DFT results

Crystal & Symmetry & System & Theory & Remark & Result \\
\hline
Li$_{4}$CuAl$_{3}$O$_{8}$ & R$\bar{3}$m, No. 166 & - & r2SCAN & - & density 3.83 g/cc; signed distance to the hull of all other phases (positive above) 9 meV/atom; atomization energy per atom 5.27 eV atom⁻¹ \\
AgAlSnS$_{4}$ & I$\bar{4}$, No. 82 & - & r2SCAN & - & cell volume per atom 24.2 Å3/atom \\
Mn$_{3}$Ga$_{9}$Si & P6$_{3}$/mmc, No. 194 & without spin polarization & r2SCAN & - & shear modulus μ 59.7 GPa; elastic modulus 153 GPa \\
dicalcium silicate (Ca$_{2}$SiO$_{4}$) & Pbam, No. 55 & - & HSE06 & - & calculated bandgap 5.12 eV \\
3C-silicon carbide & - & wavelength: 589 & HSE06 & - & 589 nm refractive index calculated with the HSE06 hybrid functional 2.50; optical birefringence at a wavelength of 589 nm based on the HSE06 electronic structure 0.000 \\
CuMg17Zn9O27 & Cm & - & r2SCAN & the magnetic order is undecided & maximum atomic magnetic moment μ$_{max}$ 0.67 Bohr magnetons; magnetization 0.02 T; ferromagnetic stabilization energy relative to the lowest competing magnetic order 0.0 meV per magnetic atom \\
ZnBe3Se4 & P-43m & Li on Be's site & a hydrogen-like model (on r2SCAN's band mass) & a hydrogen-like estimate & distance of the deepest charge transition level from the closer band edge 0.19 eV; energy of the defect's acceptor level (E$_{VBM}$ = 0) 0.19 eV \\
HoCoGe & Pnma, No. 62 & - & r2SCAN, from the Fermi surface & - & ⟨ω$_{p}$⟩ 2.12 eV \\
CuGeAsS & Pca21 & (010) surface & r2SCAN & on (010), C next to Cu, H to S & final-state energy for CH$_{4}$ dissociation onto adjacent sites (r2SCAN) 2.18 eV \\
Ga$_{4}$C$_{3}$ & R$\bar{3}$m, No. 166 & - & r2SCAN & - & magnetization M 0.00 μB per atom \\
verbeekite (palladium diselenide) & - & gold in an interstitial position & the study of a defect (r2SCAN, against HSE06's band edges) & - & formation energy of the defect with the Fermi level at mid-gap, under growth conditions that favour it 1.37 eV; formation energy of the interstitial with the Fermi level at midgap, referenced to the pure element 1.29 eV \\
Zr2Se & Pnnm & - & r2SCAN+rVV10 & - & shear modulus μ 62 GPa; elastic modulus 161 GPa \\